Calculated properties

| crystal | space group | method | result | measured |
|---|---|---|---|---|
| Ca₃Cd₃CoO₈ | R3̄m | HSE06 | maximum absolute site-projected moment within Co spheres 1.17 μ_B | - |
| CuCl₂·2H₂O | Pmna | r2SCAN+rVV10 | mass density 2.65 g/cc | density 2.51 g/cm³ (eriochalcite, orthorhombic) |
| Sc₂CuSi₂ | C2/m | r²SCAN | principal component of the electric field gradient at the copper site 1.29 ×10²¹ V/m²; copper electric field gradient (EFG) asymmetry parameter 0.72; size of the Cu NMR quadrupolar coupling C_Q 6.88 MHz; maximum copper nuclear quadrupole resonance (NQR) frequency 3.73 MHz | - |
| La₃Ru₂B₂N₃ | I4/mmm | r²SCAN | CIE 1976 lightness 71; CIE 1976 a* coordinate 7; CIELAB b* 9; chroma (C*_ab) 12 | - |
| BaSrMnCu₂As₂O₂ | I4mm | r²SCAN | nearest-neighbour bond length d(Mn–O) 2.05 angstrom; nearest-neighbour bond length d(Cu–As) 2.44 angstrom; nearest-neighbour bond length d(Sr–O) 2.61 angstrom; nearest-neighbour bond length d(Ba–O) 2.80 angstrom | - |
| Mg2Rh5Ge | Pbam | r²SCAN | density of electronic states at ε_F 0.72 per eV per atom | - |
| LaNiCuP₂ | I4̄m2 | r²SCAN | cell volume per atom 16 Å3/atom | - |
| LiPb2BiO4 | Pmmn | HSE06 | calculated smallest direct gap 2.68 eV; calculated band gap with SOC 2.62 eV; calculated min. direct gap (incl. SOC) 2.68 eV | - |